First-principles data

Gd3CuO6 (P-1) by r²SCAN (remark: without LO-TO splitting) => highest phonon wavenumber at q = 0 (without LO–TO splitting) 633 cm-1
Cs1 H6 K1 Pd1 (F-43m) by SCAN+rVV10 => formation energy -0.31 eV atom⁻¹
Pb1 S1 Se1 Sn1 (Cm), (010) surface plane, slab thickness = 10.6 Å by LDA => theoretical VBM–CBM gap 0.93 eV
SrZn2AlSi (I4mm) by PET-MAD-S 1.6 (machine-learned potential) (remark: without LO-TO splitting) => highest phonon wavenumber at q = 0 (without LO–TO splitting) 370 cm-1
Bi2 Cd1 Li2 Mg1 (P-4m2), silver at the magnesium position, 1 of 4 replaced by optPBE-vdW (remark: doubtful) => net spin magnetization integrated over the cell 0.142 μ_B, largest atomic spin magnetic moment 0.012 μ_B
Ge1 Si3 Sn4 (R3m), neutral vacant silicon site (next to 3 Ge and 1 Si), 32-atom simulation cell by r²SCAN (remark: doubtful: the average over energy may be far from the value at the Fermi level itself, and can even change the other way) => DOS near E_F (about ±0.4 eV) 0.204 states/eV per atom
In2 S2 Se1 (C2/c), (001) surface plane, slab thickness = 6.0 Å by HSE06 => theoretical VBM–CBM gap 1.86 eV
Br6 Ir1 Li2 (P-31m) by rVV10 => DOS near E_F (about ±0.4 eV) 0.638 states/eV per atom, spin polarization P close to the Fermi level -14.19 %, VRH shear modulus G 7.55 GPa, polycrystalline Young's modulus (Hill) 20.07 GPa, elastic stiffness c11 43.31 GPa, elastic stiffness c12 16.17 GPa